DFT results

## AlCuPdZn (space group P4mm), neutral antisite aluminum on the palladium sublattice (Al_Pd), supercell size: 32 atoms, reference: pure elements
PBEsol results
remark: doubtful
formation energy: 1.55 eV

## Co4Ni5(100) slab (space group I4/mmm), 11.0-Å-thick slab
PBEsol results
surface energy: 2.82 J/m²

## KNaPdS2 (space group Cmc21), (010) surface, 11.0 Å film
PBEsol results
electron affinity: 3.35 eV

## MoSe6Te2W3 (space group Imm2)
PBEsol+DMFT results
largest lasting moment of a d shell in the paramagnet: 0.031 μB
largest instantaneous moment of a d shell: 1.756 μB

## Ag4CuLa5(101) slab (space group P4/mmm), 7.2-Å-thick slab
HSE06 results
density of states within about 0.2 eV of the Fermi level: 0.859 states/eV per atom

## BaRhZn2 (space group R3m)
PET-OMat-S (machine-learned potential) results
elastic constant C44: 7.97 GPa
Poisson's ratio (Hill average): 0.345
longitudinal speed of sound in a polycrystal: 3.277 km/s
transverse speed of sound in a polycrystal: 1.593 km/s
elastic Debye temperature: 183.2 K

## Ni3Pt(11-20) slab (space group R-3m), 3.9-Å-thick slab
LDA results
work function: 4.75 eV

## SnGeSiO6 (space group P312)
HSE06 results
calculated band gap: 4.29 eV

## OZn
HSE06 results
calculated widest gap near the Fermi level: 2.513 eV
calculated gap between filled and empty levels: 2.513 eV
experimental value: band gap = 3.4 eV (298 K)

## S (space group P2_12_12_1), neutral vacancy (Va_S) (site 1 of 4), supercell size: 32 atoms, reference: pure elements
rev-vdW-DF2 results
formation energy: 0.18 eV

## VWTaC3 (space group P3m1), (11-20) surface, 4.6 Å film
r²SCAN results
work function: 4.43 eV

## FNb2O7Sb (space group Cmmm)
B3PW91 results
calculated band gap: 3.44 eV

## kotulskite (PdTe) (space group P63/mmc)
WC results
density of states within about 0.4 eV of the Fermi level: 0.502 states/eV per atom

## Cd3Hg2O6Zn (space group Cm)
LDA results
remark: doubtful: it includes the strain energy of another functional's geometry
formation energy: -1.07 eV per atom

## As2Cs5Cu (space group R-3m), rubidium dopant on a cesium site (Rb_Cs) (14-fold site), site fraction 1/20
DD-RSH-CAM results
calculated widest gap near the Fermi level: 1.629 eV
calculated gap between filled and empty levels: 1.629 eV

## Ge2Mn3 (space group R-3m)
LDA results
magnetic moment: 1.00 μB per atom